First-principles data

Formula & Space group & System & Theory & Remark & Result \\
\hline
α-Ga2O3 & R-3c & interstitial Li, charge +1, no free-carrier scattering, 1e20 defects/cm³, averaged over directions & HSE06 (partly with r²SCAN force constants) + T-matrix and Boltzmann transport & the same calculation in r2SCAN missed its lab check on dopants that give free carriers; the defect's scattering is probably a little low & lattice thermal conductivity at 300 K (with only the defect's force-constant change, as if it had no mass) 13.8 W/(m K) \\
wurtzite AlN & - & point defect Sb_Al, isotropic average, with 1e20 neutral defects per cm³ & r²SCAN + T-matrix and Boltzmann transport & this method missed its lab check & lattice thermal conductivity at 300 K (with only the defect's mass change) 140 W/(m K); lattice thermal conductivity at 300 K (with only the defect's force-constant change) 138 W/(m K) \\
3C-SiC & - & point defect Bi_C, 1E20 defects/cc, defect charge +1, free-carrier scattering off & r²SCAN + T-matrix and Boltzmann transport & this method missed its lab check on dopants that give free carriers; the defect's scattering is probably a little low & lattice thermal conductivity at 300 K (free paths limited by boundaries to 20 nm) 28.3 W/(m K); lattice thermal conductivity at 300 K (free paths limited by boundaries to 100 nm) 59.8 W/(m K); lattice thermal conductivity at 300 K (free paths limited by boundaries to 1000 nm) 90.7 W/(m K) \\
corundum (Al2O3) & - & point defect Pd_Al, charge state +1, free-carrier scattering neglected, defect concentration 1 × 10²⁰ cm⁻³, directionally averaged & HSE06 (partly with r²SCAN force constants) + T-matrix and Boltzmann transport & the same calculation in r2SCAN missed its lab check on dopants that give free carriers & lattice thermal conductivity at 300 K (with only the defect's mass change) 29.5 W/(m K) \\
wurtzite GaN & - & point defect Nb_Ga, charge state +2, free-carrier scattering neglected, defect concentration 1 × 10²⁰ cm⁻³, directionally averaged & HSE06 (partly with r²SCAN force constants) + T-matrix and Boltzmann transport & the same calculation in r2SCAN missed its lab check on dopants that give free carriers; the defect's scattering is probably a little low; from a small supercell, whose images affect the defect strongly & lattice thermal conductivity at 300 K (with only the defect's force-constant change) 161 W/(m K) \\
ZnInGaO4 & R3m & point defect Si_Ga, orientationally averaged, ordered configuration, +1 charge state, without scattering by free carriers & PBEsol (partly with r²SCAN force constants) + T-matrix and Boltzmann transport & the same calculation in r2SCAN missed its lab check on dopants that give free carriers; the defect's scattering is probably a little low; the real, disordered material conducts heat much less well & lattice thermal conductivity at 300 K (1e17 defects/cm³) 23.2 W/(m K); lattice thermal conductivity at 300 K (1e18 defects/cm³) 23.2 W/(m K); lattice thermal conductivity at 300 K (1e19 defects/cm³) 23.1 W/(m K); lattice thermal conductivity at 300 K (1e20 defects/cm³) 22.0 W/(m K); lattice thermal conductivity at 300 K (1e21 defects/cm³) 17.1 W/(m K) \\
cassiterite (SnO2) & - & point defect Sc_Sn, charge state -1, free-carrier scattering neglected, defect concentration 1 × 10²⁰ cm⁻³, directionally averaged & HSE06 (partly with r²SCAN force constants) + T-matrix and Boltzmann transport & the same calculation in r2SCAN missed its lab check on dopants that give free carriers & lattice thermal conductivity at 300 K (with only the defect's mass change) 42.5 W/(m K) \\
cubic diamond (C) & - & point defect Fe_i, q = +1, S = 1/2, no scattering by free electrons or holes & r²SCAN + T-matrix and Boltzmann transport & this method missed its lab check on dopants that give free carriers; leaves out scattering by the defect's spin or reorientation & lattice thermal conductivity at 300 K (1e17 defects/cm³) 2310 W/(m K); lattice thermal conductivity at 300 K (1e18 defects/cm³) 2080 W/(m K); lattice thermal conductivity at 300 K (1e19 defects/cm³) 1220 W/(m K); lattice thermal conductivity at 300 K (1e20 defects/cm³) 404 W/(m K) \\
monoclinic HfO2 & - & point defect Nb_Hf, q = +1, without scattering by free carriers, defect density 1e20 cm^-3, a < b < c setting & HSE06 (partly with r²SCAN force constants) + T-matrix and Boltzmann transport & the same calculation in r2SCAN missed its lab check on dopants that give free carriers; the defect's scattering is probably a little low; the host's anharmonic force constants fit less well than usual & lattice thermal conductivity at 300 K (along a) 12.8 W/(m K); lattice thermal conductivity at 300 K (along b) 13.6 W/(m K); lattice thermal conductivity at 300 K (perpendicular to a and b) 10.9 W/(m K) \\